Simulation summary

crystal & space group & system & functional & result \\
\hline
Ge2 S1 Te1 & R3m & under biaxial strain of +0.75% in the (0001) plane & DFT-PBEsol & lattice constant a 4.000 Å; lattice constant c 19.55 Å; density 5.609 g/cm³; mean distance to the nearest neighbour 2.717 Å; shortest distance from Te to its first shell of neighbours 2.821 Å; longest distance from Te to its first shell of neighbours 3.048 Å \\
Cd2 Mg2 S2 Se1 Te1 & Pm & - & DFT-HSE06 & lattice constant a 6.915 Å; lattice constant b 4.282 Å; lattice constant c 7.370 Å; density 4.140 g/cm³; mean distance to the nearest neighbour 2.533 Å; β of the conventional cell 90.14 ° \\
Nb1 O6 Sr2 Y1 & P2$_{1}$/c & at a pressure of 8 GPa & DFT-r2SCAN & lattice constant a 5.722 Å; lattice constant b 5.793 Å; lattice constant c 9.916 Å; density 5.593 g/cm³; mean distance to the nearest neighbour 2.098 Å; mean distance from the Nb site to its 6 nearest neighbours 1.980 Å \\
Cd4SSe2Te & Pmm2 & at 2 GPa & DFT-r2SCAN & lattice constant a 4.323 Å; lattice constant b 8.662 Å; lattice constant c 6.072 Å; density 5.603 g/cm³; mean distance to the nearest neighbour 2.599 Å; mean distance from the Cd site to its 4 nearest neighbours 2.647 Å \\
Pt3SSe3Te2 & Cm & - & rev-vdW-DF2 & lattice constant a 12.03 Å; lattice constant b 3.855 Å; lattice constant c 8.453 Å; density 9.427 g/cm³; mean distance to the nearest neighbour 2.544 Å; β of the conventional cell 94.51 ° \\
Cd3 Mg2 Te5 & R3m & under biaxial strain of +2.4% in the (0001) plane & DFT-r2SCAN & lattice constant a 4.723 Å; lattice constant c 55.34 Å; density 4.771 g/cm³; mean distance to the nearest neighbour 2.829 Å; shortest distance from Te to its first shell of neighbours 2.797 Å; longest distance from Te to its first shell of neighbours 2.869 Å \\
Ba6 S1 Se4 & C2/m & under biaxial strain of +1% in the (100) plane & DFT-r2SCAN & lattice constant a 8.048 Å; lattice constant b 14.11 Å; lattice constant c 8.179 Å; density 4.460 g/cm³; mean distance to the nearest neighbour 3.272 Å; shortest distance from S to its first shell of neighbours 3.225 Å \\
Bi2 O6 Te1 & Aea2 & under biaxial strain of +1.5% in the (001) plane & DFT-r2SCAN & lattice constant a 5.465 Å; lattice constant b 16.95 Å; lattice constant c 5.356 Å; density 8.590 g/cm³; mean distance to the nearest neighbour 2.048 Å; shortest distance from O to its first shell of neighbours 1.877 Å \\